Relaxed structures from a DFT study of one Cs atom on free-standing monolayer GaSe with one Se vacancy in the upper face

They can include metastable forms and reference structures, such as a clean host or a free molecule. Learned potentials proposed many of the starting structures, and made any amorphous part.

A slab (CsGa32Se31, net moment 1 μB), relaxed in r2SCAN+rVV10:
64
Lattice="15.0029 0 0 -7.5014 12.9929 0 0 0 19" pbc="T T F"
Se -0.004 0.07 5.671
Se 1.89 3.278 5.842
Se 13.102 3.275 5.849
Se -3.72 12.97 5.845
Se 3.712 12.969 5.845
Se 5.626 3.255 5.9
Se 9.366 3.254 5.901
Se -0.006 6.491 5.893
Se 3.758 6.511 5.919
Se 7.496 6.522 5.916
Se 11.233 6.511 5.921
Se -1.877 9.727 5.898
Se 1.865 9.726 5.896
Se -5.65 9.794 5.948
Se -0.003 12.979 5.909
Se 5.639 9.794 5.956
Ga 1.857 1.07 6.943
Ga 13.138 1.065 6.946
Ga 5.613 1.076 7.038
Ga 9.383 1.076 7.038
Ga -0.004 4.31 7.014
Ga 3.739 4.33 7.048
Ga 7.496 4.346 7.045
Ga 11.253 4.33 7.049
Ga -1.874 7.571 7.061
Ga 1.862 7.57 7.061
Ga 5.625 7.618 7.065
Ga 9.366 7.621 7.063
Ga -3.735 10.837 7.062
Ga -0.005 10.805 7.056
Ga 3.721 10.837 7.064
Ga 7.498 11.007 7.069
Ga 1.789 0.793 9.398
Ga 13.21 0.788 9.402
Ga -0.005 4.218 9.44
Ga 7.507 11.766 9.41
Ga 5.62 1.07 9.469
Ga 9.377 1.069 9.47
Ga 3.712 4.259 9.481
Ga 7.496 4.308 9.475
Ga 11.278 4.261 9.482
Ga -1.862 7.535 9.495
Ga 1.849 7.534 9.495
Ga 5.613 7.664 9.488
Ga 9.374 7.67 9.487
Ga -3.71 10.821 9.497
Ga -0.006 10.789 9.492
Ga 3.695 10.818 9.499
Se -5.711 9.905 10.53
Se 5.694 9.897 10.524
Se 1.828 3.044 10.556
Se 13.164 3.044 10.554
Se 5.624 3.237 10.642
Se 9.369 3.235 10.643
Se -0.007 6.389 10.633
Se 3.747 6.468 10.634
Se 7.496 6.514 10.614
Se 11.24 6.473 10.633
Se -3.732 12.98 10.646
Se -0.003 12.973 10.626
Se 3.725 12.977 10.649
Se -1.866 9.697 10.667
Se 1.85 9.694 10.669
Cs 7.48 8.789 13.329

A slab (CsGa32Se31, net moment 1 μB), relaxed in r2SCAN+rVV10:
64
Lattice="15.0029 0 0 -7.5014 12.9929 0 0 0 19" pbc="T T F"
Se 7.509 12.953 5.956
Se 1.838 3.292 6.159
Se -0.051 6.498 6.235
Se 3.706 6.487 6.248
Se -1.915 9.733 6.217
Se 1.819 9.736 6.235
Se 5.539 9.702 6.157
Se 9.358 9.694 6.165
Se -3.747 12.984 6.166
Se 5.608 3.238 6.251
Se 9.368 3.219 6.277
Se 13.115 3.214 6.264
Se 7.471 6.464 6.251
Se 11.22 6.454 6.283
Se -0.009 12.99 6.284
Se 3.744 12.97 6.264
Ga 1.809 1.07 7.221
Ga 7.449 10.836 7.218
Ga 13.228 0.989 7.338
Ga -3.803 10.823 7.329
Ga 5.582 1.065 7.39
Ga 9.388 1.057 7.441
Ga -0.021 4.331 7.394
Ga 3.706 4.309 7.374
Ga 7.488 4.303 7.417
Ga 11.25 4.282 7.441
Ga -1.915 7.581 7.402
Ga 1.822 7.576 7.394
Ga 5.592 7.577 7.373
Ga 9.341 7.574 7.389
Ga -0.051 10.808 7.402
Ga 3.711 10.794 7.393
Ga 13.747 0.695 9.715
Ga 1.488 1.15 9.655
Ga 7.223 11.075 9.653
Ga 5.538 1.088 9.824
Ga -0.051 4.343 9.831
Ga 3.717 4.318 9.806
Ga -1.943 7.603 9.834
Ga 1.808 7.585 9.827
Ga 5.591 7.564 9.806
Ga 9.3 7.6 9.823
Ga -0.084 10.823 9.834
Ga 3.686 10.814 9.831
Ga -3.874 10.864 9.756
Ga 9.443 1.048 9.874
Ga 11.285 4.24 9.874
Ga 7.503 4.295 9.85
Se 3.484 0.059 10.844
Se 9.164 9.892 10.844
Se 13.199 3.058 10.909
Se 3.925 12.975 10.909
Se 1.832 3.245 10.955
Se 5.587 3.242 10.991
Se 9.376 3.214 11.034
Se -0.07 6.514 10.995
Se 3.701 6.491 10.962
Se 7.458 6.482 10.989
Se 11.198 6.49 10.977
Se 1.797 9.747 10.996
Se 5.579 9.733 10.955
Se -2.011 9.789 10.972
Se -0.051 12.991 10.977
Cs -7.131 12.742 13.044

A slab (CsGa32Se31, net moment 1 μB), relaxed in r2SCAN+rVV10:
64
Lattice="15.0029 0 0 -7.5014 12.9929 0 0 0 19" pbc="T T F"
Cs 12.94 1.186 5.724
Se -7.449 12.96 8.31
Se 3.774 0.008 8.426
Se 1.869 3.288 8.419
Se 5.585 9.726 8.415
Se 9.383 9.718 8.423
Se 7.528 0.009 8.51
Se 5.642 3.247 8.47
Se 9.409 3.228 8.499
Se -0.016 6.505 8.47
Se 3.739 6.501 8.468
Se 7.51 6.481 8.469
Se 11.257 6.466 8.51
Se -1.885 9.749 8.461
Se 1.858 9.752 8.47
Se -1.847 3.215 8.616
Se 3.791 12.982 8.615
Ga 1.878 1.1 9.577
Ga 5.617 1.079 9.636
Ga 3.752 4.328 9.611
Ga 7.515 4.322 9.641
Ga -1.88 7.595 9.648
Ga 1.859 7.587 9.632
Ga 5.628 7.577 9.61
Ga 9.375 7.586 9.635
Ga -3.771 10.838 9.6
Ga -0.017 10.822 9.648
Ga 7.486 10.81 9.572
Ga 9.379 1.09 9.715
Ga 11.246 4.323 9.716
Ga 0.058 4.37 9.685
Ga 3.745 10.756 9.683
Ga 13.285 0.991 9.761
Ga 1.541 1.15 12.03
Ga 3.743 4.326 12.044
Ga 5.626 7.587 12.042
Ga -3.85 10.884 12.028
Ga 7.279 11.078 12.025
Ga 13.841 0.67 12.13
Ga 5.554 1.086 12.069
Ga 9.476 1.058 12.143
Ga 7.54 4.308 12.076
Ga 11.323 4.256 12.143
Ga -0.003 4.355 12.12
Ga -1.907 7.615 12.08
Ga 1.843 7.598 12.068
Ga 9.338 7.638 12.068
Ga -0.047 10.836 12.08
Ga 3.729 10.818 12.117
Se 3.552 0.065 13.132
Se 9.222 9.882 13.13
Se 7.48 0.01 13.214
Se -1.774 3.095 13.176
Se 1.886 3.284 13.237
Se 5.626 3.257 13.204
Se -0.032 6.539 13.24
Se 3.739 6.504 13.182
Se 7.493 6.492 13.204
Se 11.232 6.509 13.214
Se 5.601 9.718 13.233
Se -1.968 9.798 13.206
Se 1.823 9.751 13.239
Se 3.937 12.982 13.173
Se 9.402 3.232 13.276

A slab (CsGa32Se31, net moment 1 μB), relaxed in r2SCAN+rVV10:
64
Lattice="15.0029 0 0 -7.5014 12.9929 0 0 0 19" pbc="T T F"
Cs 5.41 11.793 5.709
Se 7.46 12.968 8.345
Se 7.472 0.012 8.543
Se 11.213 0.016 8.546
Se 5.599 3.234 8.532
Se -1.87 3.284 8.461
Se 9.36 3.252 8.512
Se -3.742 6.501 8.513
Se 0.017 6.509 8.504
Se 3.744 6.466 8.541
Se 7.496 6.481 8.512
Se -5.591 9.73 8.456
Se 5.616 9.703 8.539
Se -1.858 9.755 8.503
Se 1.891 9.755 8.5
Se 1.849 3.212 8.562
Se -3.796 12.99 8.561
Ga 13.168 1.112 9.644
Ga 7.546 10.842 9.637
Ga 1.775 1.025 9.73
Ga 5.579 1.077 9.717
Ga 9.329 1.11 9.703
Ga -0.011 4.349 9.692
Ga 3.722 4.295 9.717
Ga 7.476 4.317 9.684
Ga 11.259 4.327 9.658
Ga 5.624 7.526 9.701
Ga -1.858 7.591 9.667
Ga 1.879 7.587 9.682
Ga 9.377 7.588 9.656
Ga -3.743 10.81 9.69
Ga 0.007 10.828 9.682
Ga 3.743 10.823 9.697
Ga 1.215 0.713 12.115
Ga 5.521 1.059 12.149
Ga 9.443 1.094 12.132
Ga 13.498 1.147 12.092
Ga 3.678 4.257 12.149
Ga 7.468 4.312 12.118
Ga 11.263 4.326 12.089
Ga 0.009 4.355 12.13
Ga -1.843 7.602 12.1
Ga 1.908 7.619 12.116
Ga 5.666 7.632 12.13
Ga 9.377 7.593 12.087
Ga -3.731 10.827 12.127
Ga 0.048 10.839 12.117
Ga 3.844 10.882 12.118
Ga 7.733 11.109 12.087
Se 7.511 0.013 13.249
Se 11.455 0.075 13.178
Se 1.779 3.099 13.203
Se -3.736 6.507 13.221
Se 3.765 6.502 13.249
Se 5.788 9.88 13.179
Se -3.939 12.988 13.2
Se 5.595 3.232 13.291
Se -1.872 3.292 13.274
Se 9.379 3.264 13.259
Se 0.034 6.536 13.264
Se 7.515 6.492 13.256
Se -5.59 9.728 13.271
Se -1.829 9.76 13.264
Se 1.956 9.794 13.263

A slab (CsGa32Se31, net moment 1 μB), relaxed in r2SCAN+rVV10:
64
Lattice="15.0029 0 0 -7.5014 12.9929 0 0 0 19" pbc="T T F"
Se 7.448 12.953 6.077
Se -1.904 9.688 6.292
Se 1.804 9.681 6.327
Se 5.545 9.703 6.261
Se 9.33 9.726 6.307
Se 0.004 12.95 6.263
Se 3.687 12.938 6.266
Se -3.753 12.958 6.288
Se 1.872 3.22 6.37
Se 9.376 3.234 6.366
Se 13.133 3.223 6.381
Se 5.601 3.279 6.365
Se -0.038 6.433 6.401
Se 3.711 6.46 6.393
Se 7.487 6.495 6.357
Se 11.216 6.465 6.416
Ga 1.781 0.969 7.449
Ga 13.128 0.976 7.391
Ga 5.639 1.054 7.388
Ga -3.771 10.792 7.438
Ga 3.686 10.782 7.447
Ga 7.417 10.864 7.381
Ga 9.357 1.036 7.463
Ga 7.497 4.33 7.494
Ga 11.266 4.284 7.541
Ga 1.827 7.544 7.533
Ga -1.899 7.567 7.527
Ga 5.597 7.587 7.486
Ga 9.341 7.607 7.521
Ga -0.059 10.798 7.464
Ga 0.019 4.268 7.564
Ga 3.703 4.302 7.564
Ga 13.368 0.631 9.8
Ga 5.614 1.048 9.796
Ga 7.247 11.269 9.796
Ga 9.365 1.046 9.899
Ga 7.596 4.39 9.927
Ga 5.615 7.636 9.912
Ga -0.088 10.809 9.908
Ga 3.65 10.773 9.887
Ga -3.82 10.857 9.867
Ga 0.039 4.237 10.006
Ga 11.309 4.236 9.975
Ga 3.667 4.354 10.003
Ga 1.811 7.545 9.965
Ga -1.919 7.588 9.955
Ga 9.315 7.677 9.957
Se 3.465 0.191 10.554
Se 13.223 2.938 10.999
Se 5.649 3.23 11.009
Se 5.598 9.821 11.017
Se 9.182 9.986 10.97
Se 3.76 12.941 11.003
Se 9.389 3.205 11.108
Se -0.079 6.461 11.113
Se 7.477 6.534 11.113
Se 11.209 6.485 11.085
Se 3.762 6.559 11.099
Se 1.778 9.728 11.083
Se -1.979 9.777 11.098
Se -0.057 12.984 11.057
Se 1.906 3.402 11.355
Ga 3.841 1.903 12.644
Cs 0.458 0.368 12.923

A slab (CsGa32Se31, net moment 1 μB), relaxed in r2SCAN+rVV10:
64
Lattice="15.0029 0 0 -7.5014 12.9929 0 0 0 19" pbc="T T F"
Se 7.439 12.969 6.081
Se 13.085 3.219 6.308
Se 1.841 3.265 6.292
Se -0.066 6.501 6.294
Se 3.713 6.524 6.266
Se 1.782 9.716 6.329
Se 5.544 9.72 6.269
Se 3.671 12.945 6.263
Se 3.721 0.014 6.373
Se 5.638 3.214 6.365
Se 9.365 3.239 6.359
Se 7.486 6.506 6.368
Se 11.204 6.482 6.417
Se -1.952 9.745 6.401
Se 9.354 9.764 6.383
Se -0.054 12.978 6.393
Ga 13.113 0.994 7.382
Ga -0.044 4.333 7.441
Ga 3.73 4.359 7.39
Ga 3.675 10.796 7.449
Ga 7.406 10.884 7.395
Ga 1.727 1.06 7.456
Ga 9.366 1.055 7.487
Ga 7.495 4.33 7.494
Ga 11.256 4.288 7.522
Ga 1.818 7.545 7.466
Ga -1.901 7.566 7.528
Ga 5.573 7.588 7.465
Ga 9.34 7.616 7.543
Ga -0.057 10.805 7.534
Ga 5.576 1.058 7.564
Ga -3.798 10.876 7.564
Ga 13.378 0.643 9.797
Ga 3.713 4.341 9.799
Ga 7.228 11.264 9.804
Ga 9.418 1.046 9.913
Ga -0.011 4.258 9.87
Ga 7.597 4.386 9.928
Ga 1.813 7.514 9.91
Ga 5.586 7.59 9.901
Ga 3.65 10.769 9.889
Ga 5.603 1.002 10.002
Ga 11.304 4.229 9.958
Ga -1.892 7.539 9.957
Ga 9.321 7.677 9.976
Ga -0.065 10.791 9.966
Ga -3.816 10.908 10.006
Se 1.897 2.911 10.56
Se 13.236 2.96 10.973
Se 5.619 3.28 11.011
Se 5.582 9.781 11.005
Se 9.154 9.984 11.001
Se 3.799 12.932 11.018
Se 9.394 3.21 11.113
Se -0.027 6.393 11.1
Se 3.712 6.454 11.06
Se 7.468 6.531 11.109
Se 11.217 6.466 11.086
Se -1.949 9.696 11.115
Se 1.809 9.671 11.085
Se 0.057 12.974 11.1
Se -3.607 12.946 11.351
Ga 3.575 2.371 12.646
Cs 0.554 0.235 12.919

A slab (CsGa32Se31, net moment 1 μB), relaxed in r2SCAN+rVV10:
64
Lattice="15.0029 0 0 -7.5014 12.9929 0 0 0 19" pbc="T T F"
Ga 1.968 1.137 5.869
Se 7.31 12.884 7.13
Se 1.904 3.477 7.327
Se -3.539 12.905 7.327
Se 1.849 9.731 7.545
Se 7.53 0.011 7.615
Se -1.855 3.266 7.578
Se 5.648 3.263 7.601
Se 9.388 3.255 7.571
Se -3.752 6.497 7.575
Se -0.017 6.513 7.591
Se 3.773 6.518 7.615
Se 7.511 6.505 7.571
Se -1.871 9.723 7.591
Se 5.575 9.702 7.552
Se -5.602 9.756 7.578
Se 3.687 12.972 7.552
Ga 13.18 1.006 8.506
Ga 7.46 10.913 8.506
Ga 5.599 1.062 8.697
Ga 9.384 1.102 8.748
Ga 0.084 4.328 8.684
Ga 3.718 4.32 8.697
Ga 7.526 4.346 8.741
Ga 11.258 4.334 8.732
Ga -1.881 7.577 8.746
Ga 1.867 7.585 8.737
Ga 5.645 7.578 8.748
Ga 9.381 7.585 8.731
Ga 0 10.82 8.737
Ga 3.708 10.804 8.708
Ga -3.713 10.904 8.684
Cs 1.801 1.041 9.749
Ga 13.2 0.893 11.001
Ga 7.372 10.987 11
Ga 3.696 10.797 11.14
Ga 5.593 1.085 11.166
Ga 9.398 1.105 11.166
Ga 0.073 4.292 11.15
Ga 3.735 4.303 11.166
Ga 11.274 4.308 11.163
Ga 7.536 4.352 11.174
Ga -1.885 7.575 11.16
Ga 1.86 7.575 11.168
Ga 5.655 7.589 11.166
Ga 9.366 7.612 11.163
Ga -0.012 10.819 11.168
Ga -3.749 10.913 11.15
Se 13.199 3.083 12.19
Se 9.268 9.891 12.19
Se 7.518 0.009 12.298
Se 5.65 3.264 12.301
Se 9.406 3.253 12.349
Se -0.022 6.47 12.298
Se 3.766 6.508 12.298
Se 7.519 6.521 12.349
Se 11.249 6.496 12.327
Se -1.91 9.741 12.298
Se 1.853 9.733 12.347
Se 5.64 9.813 12.266
Se 3.815 12.973 12.266
Se 1.891 3.351 12.474
Se -3.656 12.957 12.474
Ga 1.377 0.797 13.131

A slab (CsGa32Se31, net moment 1 μB), relaxed in r2SCAN+rVV10:
64
Lattice="15.0029 0 0 -7.5014 12.9929 0 0 0 19" pbc="T T F"
Ga 5.473 11.825 5.765
Se 7.385 12.927 7.338
Se 1.96 3.448 7.54
Se -3.537 12.968 7.54
Se 1.923 9.774 7.743
Se 7.595 0.043 7.784
Se 11.254 0.014 7.83
Se -1.78 3.298 7.791
Se 5.702 3.293 7.795
Se 9.453 3.297 7.761
Se -3.685 6.536 7.78
Se 7.581 6.54 7.761
Se 0.046 6.562 7.775
Se 3.833 6.558 7.785
Se 5.638 9.742 7.83
Se -5.536 9.805 7.791
Se -1.797 9.754 7.775
Ga 13.262 1.064 8.755
Ga 7.552 10.955 8.755
Ga 5.617 1.062 8.853
Ga 3.728 4.336 8.853
Ga 0.214 4.369 8.857
Ga 7.569 4.371 8.928
Ga 11.331 4.369 8.932
Ga -1.804 7.622 8.943
Ga 1.931 7.613 8.925
Ga 9.448 7.631 8.932
Ga 0.055 10.861 8.925
Ga -3.612 10.996 8.857
Ga 9.371 1.173 8.956
Ga 5.7 7.531 8.957
Ga 3.73 10.816 8.98
Cs 1.851 1.07 9.883
Ga 13.321 0.907 11.244
Ga 7.445 11.086 11.243
Ga 5.663 1.126 11.321
Ga 0.143 4.337 11.32
Ga 3.805 4.344 11.321
Ga -3.675 10.951 11.32
Ga 9.461 1.142 11.379
Ga 11.346 4.341 11.362
Ga 7.6 4.389 11.361
Ga -1.813 7.617 11.357
Ga 1.924 7.607 11.362
Ga 5.718 7.625 11.379
Ga 9.431 7.658 11.362
Ga 3.749 10.827 11.401
Ga 0.047 10.858 11.362
Se -1.724 3.121 12.387
Se -5.662 9.942 12.386
Se 7.58 0.047 12.493
Se 11.386 0.026 12.47
Se 5.713 3.3 12.474
Se 9.471 3.293 12.545
Se -3.687 6.535 12.52
Se 0.046 6.506 12.497
Se 3.829 6.543 12.494
Se 7.586 6.558 12.545
Se -1.845 9.782 12.497
Se 5.715 9.85 12.47
Se 1.898 9.759 12.564
Se 3.914 0.008 12.65
Se 1.963 3.388 12.651
Ga 1.463 0.846 13.235

A slab (CsGa32Se31, net moment 1 μB), relaxed in r2SCAN+rVV10:
64
Lattice="15.0029 0 0 -7.5014 12.9929 0 0 0 19" pbc="T T F"
Cs 2.966 0.94 5.892
Ga 5.442 11.819 6.204
Se 7.364 12.971 7.661
Se -1.868 3.313 8.039
Se 1.918 3.4 8.019
Se -0.006 6.641 8.095
Se 3.813 6.598 8.127
Se 11.184 0.048 8.202
Se 5.658 3.219 8.216
Se 9.383 3.303 8.171
Se -3.72 6.577 8.21
Se 7.546 6.558 8.175
Se 1.862 9.827 8.177
Se 5.66 9.803 8.247
Se -5.508 9.862 8.237
Se 7.387 0.048 8.278
Se -1.892 9.898 8.251
Ga 13.26 1.113 9.129
Ga 0.074 4.396 9.129
Se 3.372 0.259 9.23
Ga 3.717 4.38 9.221
Ga 7.579 11.063 9.226
Ga 7.52 4.392 9.346
Ga 11.311 4.367 9.296
Ga 1.899 7.626 9.287
Ga -1.828 7.675 9.349
Ga 9.291 1.168 9.359
Ga 5.658 7.582 9.359
Ga 9.405 7.667 9.362
Ga 0.013 10.874 9.433
Ga 3.72 10.861 9.38
Ga 5.626 1.177 9.608
Ga -3.705 10.851 9.619
Ga 0.084 4.244 11.542
Ga 2.082 0.606 11.567
Ga 13.391 0.842 11.601
Ga 7.669 11.602 11.615
Ga 3.845 4.326 11.652
Ga 11.359 4.309 11.725
Ga 1.935 7.565 11.725
Ga 9.457 1.118 11.789
Ga 7.554 4.409 11.79
Ga -1.757 7.563 11.786
Ga 5.718 7.714 11.785
Ga 9.403 7.736 11.795
Ga 3.809 10.834 11.795
Ga 0.081 10.824 11.88
Ga 5.793 1.134 12.01
Ga -3.582 10.738 12.027
Se 1.954 2.962 12.501
Se -1.714 3.086 12.73
Se 11.391 0.046 12.834
Se 0.11 6.358 12.841
Se 5.821 9.962 12.779
Se 9.458 3.3 12.903
Se -3.689 6.516 12.869
Se 3.82 6.509 12.859
Se 7.569 6.584 12.937
Se -5.706 9.954 12.901
Se 5.689 3.372 13.004
Se 1.969 9.703 12.955
Se -1.695 9.638 13.108
Se -3.563 12.95 13.104
Se 0.185 12.99 13.067

A slab (CsGa32Se31, net moment 1 μB), relaxed in r2SCAN+rVV10:
64
Lattice="15.0029 0 0 -7.5014 12.9929 0 0 0 19" pbc="T T F"
Cs -5.388 11.437 5.53
Ga 1.905 1.531 7.387
Se 7.383 12.857 8.052
Se -3.588 12.897 8.252
Se 9.397 3.223 8.54
Se 7.489 6.445 8.549
Se 5.575 9.642 8.494
Se -1.85 9.654 8.478
Se 1.861 9.662 8.531
Se 9.362 9.663 8.519
Se 0.06 12.974 8.502
Se 3.754 12.955 8.501
Se -1.787 3.248 8.584
Se 5.58 3.274 8.558
Se 0.049 6.382 8.603
Se 3.687 6.372 8.623
Se 11.271 6.444 8.571
Ga 13.264 0.969 9.54
Ga 7.459 10.91 9.511
Ga 5.619 1.04 9.577
Ga -3.731 10.85 9.55
Ga -0.004 10.798 9.647
Ga 9.42 1.047 9.693
Se 1.873 2.761 9.661
Ga 7.515 4.282 9.716
Ga 11.283 4.266 9.724
Ga -1.843 7.535 9.714
Ga 5.597 7.517 9.708
Ga 9.372 7.506 9.707
Ga 3.731 10.785 9.663
Ga 1.861 7.539 9.78
Ga 3.823 4.299 9.941
Ga -0.062 4.331 9.957
Ga 13.697 0.787 11.955
Ga 5.572 1.125 12.018
Ga 1.44 1.403 12.011
Ga -3.857 10.934 11.964
Ga 7.315 11.126 11.98
Ga 9.472 1.068 12.118
Ga 5.63 7.6 12.139
Ga 9.342 7.629 12.129
Ga 3.725 10.839 12.093
Ga -0.052 10.852 12.078
Ga 11.326 4.246 12.158
Ga 7.535 4.309 12.157
Ga 1.848 7.616 12.222
Ga -1.907 7.651 12.15
Ga 3.803 4.416 12.353
Ga -0.053 4.474 12.373
Se 3.485 0.174 12.935
Se 9.235 9.924 13.097
Se 7.472 0.027 13.193
Se 11.45 0.009 13.151
Se 13.196 3.04 13.247
Se 5.637 9.801 13.216
Se -2.005 9.869 13.208
Se 5.688 3.206 13.347
Se 9.419 3.222 13.302
Se 7.505 6.502 13.288
Se 11.24 6.499 13.257
Se 1.828 9.819 13.282
Se 3.77 6.619 13.413
Se -0.069 6.663 13.446
Se 1.863 3.404 13.47

A slab (CsGa32Se31, net moment 1 μB), relaxed in r2SCAN+rVV10:
64
Lattice="15.0029 0 0 -7.5014 12.9929 0 0 0 19" pbc="T T F"
Cs -0.005 2.286 5.737
Se 7.502 12.913 8.336
Se -5.584 9.695 8.379
Se 5.58 9.695 8.379
Se 3.725 0.006 8.499
Se 7.501 0.016 8.529
Se 11.278 0.005 8.502
Se 5.616 3.232 8.495
Se 9.386 3.232 8.496
Se -3.735 6.471 8.487
Se -0.002 6.499 8.489
Se 3.732 6.472 8.486
Se 7.5 6.464 8.47
Se -1.873 9.752 8.467
Se 1.869 9.752 8.467
Se -1.862 3.239 8.582
Se 1.86 3.242 8.578
Ga -1.879 7.597 9.645
Ga 1.875 7.597 9.645
Ga 5.623 7.576 9.609
Ga 9.377 7.576 9.61
Ga 7.499 10.721 9.554
Ga -3.772 10.806 9.621
Ga -0.002 10.822 9.65
Ga 3.768 10.805 9.623
Ga 1.792 0.997 9.689
Ga 13.212 0.993 9.693
Ga 5.597 1.072 9.679
Ga 9.405 1.071 9.68
Ga 3.776 4.334 9.684
Ga 7.501 4.309 9.65
Ga 11.224 4.333 9.686
Ga -0.001 4.378 9.735
Ga 5.641 7.6 12.043
Ga 9.357 7.602 12.044
Ga 7.491 11.028 12.007
Ga 1.335 1.02 12.113
Ga 13.679 1.002 12.114
Ga 5.511 1.074 12.112
Ga 9.49 1.073 12.113
Ga 3.721 4.312 12.111
Ga 7.501 4.294 12.084
Ga 11.282 4.31 12.113
Ga -1.886 7.629 12.081
Ga 1.88 7.628 12.08
Ga -0.003 10.847 12.078
Ga -3.821 10.856 12.054
Ga 3.813 10.854 12.057
Ga -0.002 4.403 12.167
Se 3.497 0.03 13.157
Se 7.5 0.021 13.208
Se 11.503 0.027 13.159
Se -1.839 3.233 13.243
Se 1.84 3.242 13.246
Se -3.758 6.518 13.209
Se 3.754 6.518 13.208
Se 7.5 6.482 13.194
Se -1.914 9.803 13.215
Se 1.905 9.801 13.216
Se 5.68 9.766 13.182
Se 9.313 9.772 13.178
Se 5.608 3.241 13.255
Se 9.393 3.24 13.256
Se -0.003 6.589 13.263

A slab (CsGa32Se31, net moment 1 μB), relaxed in r2SCAN+rVV10:
64
Lattice="15.0029 0 0 -7.5014 12.9929 0 0 0 19" pbc="T T F"
Se -7.432 12.976 6.082
Se 1.924 3.226 6.308
Se -1.835 3.273 6.292
Se -3.707 6.531 6.265
Se 0.073 6.509 6.295
Se -5.539 9.727 6.27
Se -1.775 9.723 6.33
Se -3.665 12.952 6.263
Se 11.288 0.021 6.375
Se 5.644 3.246 6.36
Se 9.371 3.22 6.364
Se 3.805 6.49 6.419
Se 7.524 6.513 6.37
Se 1.959 9.753 6.403
Se 5.654 9.772 6.384
Se 0.061 12.986 6.395
Ga 1.896 1.001 7.384
Ga 0.051 4.34 7.441
Ga 11.278 4.366 7.39
Ga -3.669 10.803 7.45
Ga 7.602 10.89 7.396
Ga 5.643 1.062 7.487
Ga 13.282 1.067 7.454
Ga 3.753 4.295 7.523
Ga 7.515 4.337 7.496
Ga -1.811 7.552 7.466
Ga 1.907 7.574 7.529
Ga 5.67 7.624 7.545
Ga 9.437 7.595 7.466
Ga 0.064 10.813 7.536
Ga 9.434 1.066 7.566
Ga 3.805 10.883 7.568
Ga 1.631 0.649 9.798
Ga 11.297 4.348 9.798
Ga 7.78 11.27 9.804
Ga 5.592 1.053 9.914
Ga 0.019 4.266 9.869
Ga 7.414 4.392 9.929
Ga -1.805 7.52 9.91
Ga 9.424 7.597 9.902
Ga -3.644 10.775 9.889
Ga 9.408 1.007 10.005
Ga 3.706 4.237 9.959
Ga 1.899 7.546 9.958
Ga 5.69 7.685 9.978
Ga 0.072 10.798 9.968
Ga 3.823 10.917 10.01
Se 13.114 2.916 10.557
Se 1.773 2.967 10.972
Se 9.392 3.286 11.012
Se -5.576 9.788 11.006
Se 5.857 9.991 11.004
Se -3.792 12.939 11.019
Se 5.616 3.217 11.114
Se 0.035 6.4 11.1
Se -3.705 6.461 11.06
Se 3.792 6.473 11.087
Se 7.542 6.538 11.11
Se -1.802 9.678 11.085
Se 1.956 9.703 11.116
Se -0.05 12.98 11.102
Se 3.612 12.952 11.357
Ga 11.442 2.385 12.647
Cs 14.464 0.244 12.918
